Simulation summary

compound & space group & case & method & formation energy E$_{f}$ [eV] \\
\hline
LaAu$_{2}$Al$_{2}$ & P4/nmm & neutral Al vacancy, Al-rich & DFT (r2SCAN) & 1.85 \\